Computed values

Task: estimate the r2SCAN+D3(BJ) result for ordered Mg₂SeI₁.₅Br₀.₅ (Cm).
Answer: formation energy per atom -1.52 eV per atom